| Formula | Space group | System | Method | Remark | ¹⁷O HFC principal value Aii (lowest in magnitude) [MHz] | ¹⁷O A-tensor eigenvalue of intermediate magnitude [MHz] | ¹⁷O principal hyperfine coupling constant (largest in magnitude) [MHz] | Core contribution to the ¹⁷O Fermi contact term [MHz] |
|---|---|---|---|---|---|---|---|---|
| α-Al2O3 | R-3c | Re on Al's site, charge +1, spin 3/2, about C3 symmetry, nucleus: O with 4 Al at 1.82 to 1.98 Å, 3.85 Å from the atom with the most spin, mean of 3 alike | hybrid DFT (HSE06) | - | -0.79 | -0.84 | -1.79 | 0.11 |
| monoclinic ZrO2 | P21/c | Sc on Zr's site next to interstitial H, charge +1, spin 1/2, about C1 symmetry, nucleus: O with 3 Zr at 2.06 to 2.15 Å, 2.74 Å from the atom with the most spin | hybrid DFT (HSE06) | a lower, rearranged state exists | 1.38 | 1.73 | -18.2 | 5.50 |
| magnesia | - | S-on-O substitution, charge +3, spin 1/2, about C1 symmetry, nucleus: O with 6 Mg at 2.08 to 2.17 Å, 3.35 Å from the atom with the most spin | hybrid DFT (HSE06) | this charge is never the stable one | 1.33 | 1.35 | -6.99 | 2.22 |
| β-gallia | C2/m | pair made of a Li-on-Ga substitution and a F-on-O substitution, charge +2, spin 3/2, on the Ga site with 4 O at a mean 1.84 Å and the O site with 4 Ga at a mean 2.01 Å, about Cs symmetry, nucleus: O with 1 Li at 1.89 Å and 2 Ga at 1.89 to 2.02 Å, 2.99 Å from the atom with the most spin, mean of 2 alike | hybrid DFT (HSE06) | the ground state is unsure | 21.4 | 21.8 | -104 | 35.8 |